Relaxed structures from a DFT study of a free-standing (111) film of 6 cation layers cut from polar orthorhombic (Pca21) Hf0.5Zr0.5O2; polar axis c, Hf and Zr in alternate planes, with 1 × (OH⁻ added on the positive face and H⁺ added on the negative face), doped with 1 Ge for Hf per 45 Å² cell

They can include metastable forms, forms that only their symmetry keeps from distorting, and reference structures, such as a clean host or a free molecule. Many lattices were held, and may come from another functional. Learned potentials proposed many of the starting structures, and made any amorphous part.

A film (1 Ge, 2 H, 11 Hf, 49 O and 12 Zr atoms), relaxed in r2SCAN+rVV10:
75
Lattice="7.1419 0 0 3.5415 6.3552 0 0 0 32.8" pbc="T T F"
H 5.715 5.388 6.985
O 5.711 4.639 7.591
O 0.741 0.388 8.049
O 8.698 5.76 8.093
O 3.65 2.578 8.251
Zr 3.597 4.94 8.725
Hf 5.233 1.332 9.012
Zr 1.826 1.77 9.003
O 6.859 2.639 9.002
Hf 7.169 4.69 9.121
O 3.356 0.346 9.645
O 9.071 3.787 9.782
O 5.032 4.731 10.089
O 6.354 0.085 10.257
O 4.621 2.106 10.907
O 1.576 1.472 11.029
O 7.23 4.669 11.302
Zr 3.47 0.5 11.792
Hf 8.804 3.413 11.946
Zr 5.331 3.745 11.887
Hf 7.159 0.274 12.078
O 3.315 4.546 12.197
O 6.95 2.337 12.578
O 5.442 5.819 12.771
O 5.158 0.254 12.882
O 2.85 2.081 13.131
O 8.161 4.12 13.878
O 5.142 3.481 13.994
O 7.236 0.332 14.313
Zr 7.014 2.511 14.712
Zr 8.903 5.752 14.83
Hf 5.211 5.41 14.914
Hf 3.573 2.308 15.019
O 3.348 0.203 15.052
O 3.359 4.349 15.553
O 5.427 1.482 15.693
O 1.583 2.252 15.801
O 6.419 4.104 16.081
O 4.599 6.12 16.843
O 8.7 5.504 16.942
O 3.645 2.343 17.266
Zr 3.43 4.528 17.701
Hf 5.235 1.066 17.845
Zr 1.759 1.432 17.754
O 6.908 2.212 17.943
Hf 7.118 4.307 17.958
O 3.358 0.008 18.477
O 8.958 3.506 18.651
O 5.158 4.252 18.751
O 10.001 6.139 19.033
O 4.681 1.752 19.776
O 1.545 1.2 19.884
O 7.171 4.324 20.26
Zr 3.372 0.181 20.554
Zr 5.283 3.412 20.736
O 3.336 4.216 20.786
Hf 8.78 3.113 20.851
Hf 3.542 6.339 20.935
O 5.365 5.561 21.602
O 8.671 6.26 21.584
O 7.026 2.002 21.653
O 2.941 1.79 21.896
O 5.017 3.245 22.812
O 8.469 3.88 22.906
O 3.389 5.82 23.188
Ge 8.718 5.671 23.295
O 6.976 6.07 23.702
Hf 3.458 1.886 23.806
Zr 7.019 2.273 23.804
Zr 5.209 4.99 23.812
O 5.336 1.035 24.233
O 1.592 1.421 24.466
O 3.65 3.663 24.94
O 6.437 3.76 24.896
H 3.274 3.784 25.815

A film (1 Ge, 2 H, 11 Hf, 49 O and 12 Zr atoms), relaxed in r2SCAN+rVV10:
75
Lattice="7.1419 0 0 3.5415 6.3552 0 0 0 32.9" pbc="T T F"
H 5.73 5.365 6.989
O 5.726 4.616 7.594
O 0.754 0.365 8.051
O 8.712 5.737 8.095
O 3.663 2.555 8.253
Zr 3.611 4.917 8.728
Hf 5.246 1.309 9.014
Zr 1.84 1.747 9.006
O 6.873 2.616 9.006
Hf 7.183 4.667 9.124
O 3.37 0.323 9.648
O 9.085 3.764 9.785
O 5.046 4.709 10.092
O 6.368 0.062 10.259
O 4.635 2.083 10.91
O 1.591 1.449 11.032
O 7.244 4.646 11.305
Zr 3.485 0.477 11.794
Hf 8.819 3.39 11.948
Zr 5.345 3.721 11.89
Hf 7.174 0.252 12.081
O 3.33 4.524 12.2
O 6.965 2.315 12.58
O 5.457 5.796 12.773
O 5.172 0.233 12.884
O 2.864 2.058 13.133
O 8.176 4.098 13.879
O 5.157 3.458 13.995
O 7.25 0.31 14.314
Zr 7.029 2.488 14.713
Zr 8.918 5.729 14.831
Hf 5.226 5.388 14.915
Hf 3.588 2.286 15.021
O 3.363 0.181 15.053
O 3.374 4.327 15.553
O 5.442 1.459 15.694
O 1.598 2.23 15.802
O 6.434 4.082 16.081
O 4.614 6.099 16.843
O 8.715 5.482 16.942
O 3.66 2.32 17.268
Zr 3.445 4.506 17.701
Hf 5.251 1.043 17.844
Zr 1.774 1.409 17.755
O 6.923 2.19 17.942
Hf 7.133 4.286 17.957
O 6.915 6.341 18.478
O 8.972 3.484 18.651
O 5.174 4.23 18.748
O 10.018 6.117 19.031
O 4.7 1.726 19.776
O 1.561 1.18 19.883
O 7.186 4.301 20.263
Zr 3.388 0.159 20.555
Zr 5.297 3.39 20.732
O 3.351 4.193 20.782
Hf 8.795 3.09 20.851
Hf 3.554 6.317 20.935
O 5.377 5.545 21.599
O 8.685 6.231 21.587
O 7.046 1.977 21.657
O 2.96 1.771 21.894
O 5.038 3.229 22.798
O 8.495 3.852 22.919
O 3.398 5.784 23.19
Ge 8.731 5.648 23.303
O 6.993 6.052 23.701
Hf 3.465 1.873 23.803
Zr 7.031 2.259 23.806
Zr 5.22 4.973 23.806
O 5.346 1.025 24.23
O 1.599 1.382 24.449
O 6.434 3.741 24.905
O 3.671 3.653 24.964
H 3.812 3.567 25.911

A film (1 Ge, 2 H, 11 Hf, 49 O and 12 Zr atoms), relaxed in r2SCAN+rVV10:
75
Lattice="7.1419 0 0 3.5415 6.3552 0 0 0 32.8" pbc="T T F"
H 5.744 5.34 6.981
O 5.741 4.592 7.588
O 0.771 0.342 8.046
O 8.729 5.713 8.089
O 3.681 2.532 8.247
Zr 3.628 4.893 8.722
Hf 5.264 1.286 9.008
Zr 1.857 1.724 8.999
O 6.89 2.593 8.998
Hf 7.2 4.644 9.117
O 3.386 0.3 9.64
O 9.102 3.741 9.779
O 5.062 4.686 10.087
O 6.383 0.04 10.254
O 4.65 2.061 10.904
O 1.608 1.425 11.025
O 7.261 4.624 11.298
Zr 3.501 0.453 11.787
Hf 8.835 3.366 11.943
Zr 5.363 3.697 11.886
Hf 7.193 0.229 12.074
O 3.345 4.501 12.196
O 6.983 2.292 12.573
O 5.475 5.771 12.766
O 5.189 0.212 12.878
O 2.875 2.033 13.129
O 8.188 4.076 13.876
O 5.174 3.429 13.99
O 7.271 0.289 14.307
Zr 7.049 2.465 14.712
Zr 8.938 5.709 14.821
Hf 5.246 5.364 14.908
O 3.382 0.156 15.044
Hf 3.604 2.256 15.015
O 3.39 4.304 15.533
O 5.463 1.433 15.697
O 1.612 2.212 15.813
O 6.438 4.052 16.084
O 4.632 6.083 16.836
O 8.729 5.456 16.93
O 3.678 2.293 17.253
Zr 3.463 4.479 17.666
Hf 5.254 1.02 17.848
Zr 1.801 1.381 17.775
O 6.937 2.163 17.984
Hf 7.16 4.267 17.957
O 6.935 6.309 18.476
O 9.015 3.463 18.649
O 5.167 4.207 18.747
O 10.025 6.076 19.017
O 4.646 1.702 19.793
O 1.644 1.165 19.915
O 7.232 4.299 20.204
Zr 3.462 0.105 20.596
Zr 5.353 3.374 20.711
Hf 8.801 3.062 20.858
Hf 3.567 6.313 20.896
O 3.346 4.162 20.959
O 6.942 1.974 21.419
O 5.377 5.498 21.561
O 8.721 6.109 21.655
O 2.944 1.657 22.079
O 5.262 3.234 22.763
O 8.163 3.716 22.774
O 0.07 0.094 23.139
Zr 6.975 2.17 23.582
Zr 8.874 5.458 23.625
Hf 4.963 4.893 23.724
Ge 3.215 1.37 23.826
O 6.724 5.919 24.018
O 4.989 1.181 24.239
O 1.688 1.8 24.577
O 3.193 4.471 24.574
O 6.2 3.585 25.031
H 6.661 3.882 25.819

A film (1 Ge, 2 H, 11 Hf, 49 O and 12 Zr atoms), relaxed in r2SCAN+rVV10:
75
Lattice="7.1419 0 0 3.5415 6.3552 0 0 0 32.8" pbc="T T F"
H 5.776 5.413 7.016
O 5.776 4.66 7.617
O 0.814 0.41 8.065
O 8.765 5.781 8.118
O 3.715 2.601 8.27
Zr 3.665 4.966 8.75
Hf 5.3 1.359 9.034
Zr 1.893 1.794 9.02
O 6.93 2.66 9.014
Hf 7.235 4.711 9.142
O 3.422 0.367 9.664
O 9.137 3.811 9.808
O 5.097 4.756 10.119
O 6.43 0.107 10.272
O 4.693 2.134 10.921
O 1.642 1.499 11.048
O 7.29 4.683 11.325
Zr 3.534 0.515 11.803
Zr 5.388 3.77 11.922
Hf 8.864 3.432 11.964
Hf 7.23 0.296 12.097
O 3.376 4.568 12.23
O 7.013 2.35 12.608
O 5.505 5.853 12.792
O 5.227 0.285 12.879
O 2.951 2.111 13.13
O 8.226 4.115 13.902
O 5.253 3.548 14.05
O 7.299 0.336 14.351
Zr 7.06 2.521 14.745
Zr 8.966 5.759 14.818
O 3.42 0.201 15.047
Hf 3.608 2.306 15.022
Hf 5.286 5.433 14.981
O 3.432 4.304 15.566
O 5.443 1.569 15.703
O 1.62 2.2 15.784
O 6.559 4.147 16.251
O 8.935 5.643 16.834
O 4.639 6.094 16.873
O 3.579 2.274 17.344
Zr 1.687 1.423 17.747
Zr 3.357 4.506 17.671
Hf 5.19 1.014 17.829
O 6.848 2.212 18.023
Ge 6.917 4.158 18.048
O 8.752 3.602 18.484
O 7.017 6.045 18.453
O 5.157 4.142 18.724
O 10.034 6.114 19.017
O 4.579 1.605 19.795
O 1.645 1.121 19.85
O 7.13 4.199 20.25
Zr 3.431 0.018 20.567
Zr 5.291 3.265 20.707
Hf 8.726 3.003 20.838
O 3.296 4.087 20.788
Hf 3.535 6.245 20.883
O 6.904 1.87 21.441
O 5.34 5.405 21.555
O 8.702 6.045 21.659
O 2.865 1.659 21.986
O 5.119 3.107 22.797
O 8.133 3.655 22.757
O 3.605 6.286 23.164
Hf 5.096 4.931 23.64
Zr 8.836 5.411 23.611
Zr 6.986 2.037 23.656
Hf 3.389 1.924 23.867
O 6.801 6.02 23.913
O 5.242 1.066 24.407
O 3.256 4.058 24.356
O 1.539 1.737 24.645
O 6.212 3.626 24.994
H 6.673 3.915 25.784

A film (1 Ge, 2 H, 11 Hf, 49 O and 12 Zr atoms), relaxed in r2SCAN+rVV10:
75
Lattice="7.1419 0 0 3.5415 6.3552 0 0 0 32.8" pbc="T T F"
H 5.711 5.418 7.017
O 5.709 4.672 7.626
O 0.701 0.408 8.12
O 8.678 5.781 8.151
O 3.637 2.611 8.336
Zr 3.573 4.955 8.79
O 6.842 2.664 9.047
Hf 5.23 1.341 9.069
Zr 1.794 1.8 9.066
Hf 7.138 4.714 9.171
O 3.339 0.374 9.703
O 9.037 3.818 9.846
O 5.049 4.755 10.114
O 6.332 0.093 10.332
O 4.67 2.096 10.978
O 1.538 1.511 11.076
O 7.198 4.685 11.395
Zr 3.412 0.521 11.833
Zr 5.305 3.767 11.918
Hf 8.801 3.46 12.018
Hf 7.086 0.283 12.182
O 3.333 4.546 12.162
O 7.038 2.351 12.746
O 5.374 5.903 12.84
O 5.085 0.281 12.984
O 2.865 2.111 13.126
O 5.183 3.526 13.98
O 8.334 4.231 14.051
O 7.004 0.055 14.407
Zr 7.034 2.565 14.819
Ge 8.713 5.882 14.793
O 3.407 0.116 15.045
Zr 3.595 2.298 15.011
Hf 5.153 5.392 14.963
O 5.436 1.472 15.667
O 3.591 4.173 15.721
O 1.605 2.086 15.767
O 6.433 4.069 16.101
O 8.792 5.478 16.714
O 4.667 6.064 16.907
O 3.663 2.217 17.319
Zr 3.488 4.444 17.705
Hf 5.275 0.99 17.79
Zr 1.819 1.356 17.787
O 6.948 2.143 17.936
Hf 7.17 4.259 17.953
O 7.008 6.263 18.482
O 8.996 3.457 18.619
O 5.21 4.162 18.756
O 9.975 6.049 19.007
O 4.692 1.673 19.789
O 1.641 1.101 19.884
O 7.249 4.279 20.21
Zr 3.509 0.107 20.595
Zr 5.387 3.325 20.712
Hf 8.812 3.031 20.839
O 3.371 4.147 20.885
Hf 3.59 6.275 20.875
O 6.978 1.931 21.44
O 5.43 5.446 21.559
O 8.765 6.129 21.678
O 2.943 1.704 21.979
O 5.191 3.146 22.808
O 8.194 3.717 22.751
O 3.681 6.337 23.145
Hf 5.172 4.98 23.634
Zr 8.913 5.458 23.614
Zr 7.06 2.089 23.653
Hf 3.477 1.974 23.871
O 6.875 6.079 23.914
O 5.323 1.112 24.421
O 3.334 4.111 24.36
O 1.621 1.796 24.634
O 6.291 3.68 24.993
H 6.752 3.971 25.783

A film (1 Ge, 2 H, 11 Hf, 49 O and 12 Zr atoms), relaxed in r2SCAN+rVV10:
75
Lattice="7.1419 0 0 3.5415 6.3552 0 0 0 32.8" pbc="T T F"
H 5.823 5.43 7.003
O 5.812 4.678 7.604
O 0.859 0.446 8.061
O 8.778 5.829 8.118
O 3.729 2.617 8.284
Zr 3.687 5.01 8.739
Hf 5.299 1.384 9.039
Zr 1.912 1.828 9.049
O 6.934 2.681 9.047
Hf 7.252 4.734 9.149
O 3.434 0.383 9.689
O 9.144 3.85 9.799
O 5.124 4.79 10.095
O 6.487 0.137 10.251
O 4.699 2.123 10.944
O 1.704 1.564 11.099
O 7.308 4.695 11.353
Zr 3.522 0.532 11.833
Zr 5.408 3.771 11.887
Hf 8.885 3.457 12.022
Hf 7.211 0.296 12.091
O 3.4 4.564 12.197
O 7.034 2.311 12.614
O 5.466 5.93 12.784
O 5.21 0.22 12.862
O 3.015 2.145 13.309
O 5.387 3.644 13.904
O 8.218 4.107 13.915
O 7.183 0.283 14.405
Zr 6.956 2.513 14.72
Zr 8.843 5.766 14.809
Hf 5.193 5.375 14.908
O 3.31 0.224 15.1
Ge 3.372 2.165 15.114
O 3.471 4.05 15.517
O 5.225 1.595 15.568
O 1.609 2.16 15.786
O 6.48 4.112 16.087
O 8.768 5.462 16.895
O 4.558 5.994 16.858
O 3.587 2.203 17.315
Zr 3.429 4.38 17.654
Hf 5.199 0.99 17.833
Zr 1.739 1.299 17.77
O 6.891 2.101 17.864
Hf 7.122 4.228 17.964
O 6.905 6.241 18.488
O 8.943 3.41 18.639
O 5.138 4.104 18.74
O 9.968 6.03 19.025
O 4.641 1.637 19.79
O 1.577 1.086 19.89
O 7.175 4.252 20.218
Zr 3.431 0.08 20.606
Zr 5.316 3.307 20.727
Hf 8.749 3.005 20.845
O 3.31 4.116 20.911
Hf 3.524 6.252 20.884
O 6.908 1.908 21.449
O 5.363 5.42 21.569
O 8.694 6.102 21.685
O 2.882 1.676 21.986
O 5.127 3.123 22.82
O 8.128 3.69 22.764
O 3.614 6.313 23.167
Zr 8.844 5.432 23.623
Zr 6.993 2.065 23.665
Hf 5.103 4.955 23.651
Hf 3.408 1.949 23.883
O 6.806 6.053 23.925
O 5.252 1.088 24.432
O 3.266 4.083 24.373
O 1.554 1.77 24.647
O 6.222 3.655 25.008
H 6.684 3.945 25.797

A film (1 Ge, 2 H, 11 Hf, 49 O and 12 Zr atoms), relaxed in r2SCAN+rVV10:
75
Lattice="7.1419 0 0 3.5415 6.3552 0 0 0 32.7" pbc="T T F"
H 5.746 5.712 7.002
O 5.629 4.949 7.581
O 8.877 5.834 7.997
O 3.56 2.354 8.147
O 0.882 0.857 8.26
Zr 3.69 5.329 8.698
Hf 5.183 1.414 8.999
Zr 7.265 4.704 9.042
Ge 2.139 1.78 9.117
O 6.424 2.926 9.142
O 3.396 0.315 9.614
O 9.059 3.595 9.629
O 6.257 0.116 10.238
O 4.876 4.971 10.206
O 1.65 1.44 10.906
O 4.47 2.151 10.888
O 7.305 4.664 11.204
Zr 3.515 0.45 11.773
Zr 5.381 3.717 11.782
Hf 8.836 3.352 11.874
Hf 7.246 0.201 11.986
O 3.302 4.51 12.202
O 6.995 2.279 12.446
O 5.511 5.741 12.723
O 5.212 0.256 12.822
O 2.783 2.002 13.101
O 8.141 4.085 13.788
O 5.174 3.392 13.874
O 0.161 0.284 14.208
Zr 7.059 2.441 14.608
Zr 8.964 5.692 14.729
Hf 5.264 5.331 14.832
Hf 3.612 2.234 14.94
O 3.394 0.136 14.982
O 3.402 4.285 15.44
O 5.484 1.405 15.61
O 1.61 2.211 15.736
O 6.421 4.014 16.003
O 8.736 5.424 16.836
O 4.627 6.061 16.751
O 3.69 2.275 17.161
Zr 3.469 4.454 17.586
Zr 1.807 1.359 17.68
Hf 5.267 0.993 17.75
O 6.942 2.141 17.906
Hf 7.165 4.244 17.872
O 6.95 6.294 18.386
O 9.02 3.43 18.559
O 5.174 4.185 18.668
O 10.01 6.049 18.934
O 4.664 1.687 19.694
O 1.627 1.107 19.804
O 7.235 4.293 20.107
Zr 3.479 0.116 20.508
Zr 5.371 3.341 20.629
Hf 8.801 3.035 20.752
O 3.358 4.155 20.834
Hf 3.586 6.285 20.804
O 6.958 1.945 21.352
O 5.423 5.448 21.481
O 8.746 6.146 21.589
O 2.923 1.707 21.898
O 5.176 3.152 22.725
O 8.167 3.731 22.665
O 3.669 6.348 23.065
Zr 8.893 5.468 23.523
Zr 7.043 2.1 23.57
Hf 5.155 4.984 23.557
Hf 3.459 1.981 23.79
O 6.856 6.086 23.839
O 5.306 1.12 24.336
O 3.315 4.119 24.273
O 1.603 1.811 24.553
O 6.269 3.686 24.915
H 6.738 3.981 25.698

A film (1 Ge, 2 H, 11 Hf, 49 O and 12 Zr atoms), relaxed in r2SCAN+rVV10:
75
Lattice="7.1419 0 0 3.5415 6.3552 0 0 0 32.7" pbc="T T F"
H 5.579 5.247 7.001
O 6.412 4.802 7.196
O 3.601 2.115 7.948
O 0.806 0.061 8.136
O 8.943 5.726 8.125
Zr 5.192 1.39 8.86
Zr 1.855 1.588 8.851
O 6.975 2.548 8.865
Hf 7.27 4.628 8.913
Ge 3.339 5.216 9.112
O 3.396 0.21 9.605
O 2.127 3.761 9.656
O 4.899 4.546 9.827
O 6.316 0.084 10.317
O 4.606 2.063 10.811
O 1.61 1.422 10.922
O 7.223 4.555 11.158
Zr 3.524 0.432 11.686
Zr 5.324 3.715 11.737
Hf 8.842 3.363 11.835
Hf 7.232 0.279 12.087
O 3.345 4.523 12.109
O 6.982 2.304 12.499
O 5.49 5.764 12.668
O 5.187 0.228 12.827
O 2.857 2.031 13.034
O 8.193 4.084 13.776
O 5.165 3.431 13.878
O 7.284 0.294 14.244
Zr 7.043 2.486 14.628
Zr 8.928 5.706 14.741
Hf 5.25 5.349 14.823
Hf 3.6 2.259 14.911
O 3.373 0.157 14.967
O 3.391 4.304 15.447
O 5.459 1.438 15.605
O 1.61 2.22 15.719
O 6.437 4.054 15.995
O 8.726 5.455 16.845
O 4.634 6.073 16.754
O 3.677 2.299 17.163
Zr 3.462 4.478 17.585
Hf 5.255 1.026 17.749
Zr 1.802 1.382 17.673
O 6.937 2.168 17.885
Hf 7.16 4.274 17.88
O 6.942 6.322 18.393
O 9.009 3.458 18.559
O 5.169 4.202 18.665
O 10.007 6.08 18.932
O 4.66 1.715 19.696
O 1.618 1.138 19.803
O 7.226 4.32 20.11
Zr 3.47 0.147 20.51
Zr 5.361 3.37 20.631
Hf 8.793 3.063 20.751
O 3.35 4.184 20.831
Hf 3.577 6.315 20.802
O 6.949 1.974 21.353
O 5.414 5.478 21.481
O 8.738 6.174 21.59
O 2.916 1.738 21.898
O 5.166 3.182 22.726
O 8.16 3.76 22.666
O 0.119 0.023 23.067
Zr 8.885 5.497 23.524
Zr 7.034 2.13 23.571
Hf 5.146 5.014 23.559
Hf 3.45 2.012 23.791
O 6.847 6.116 23.837
O 5.297 1.15 24.337
O 3.306 4.149 24.276
O 1.595 1.839 24.553
O 6.261 3.716 24.916
H 6.729 4.011 25.699
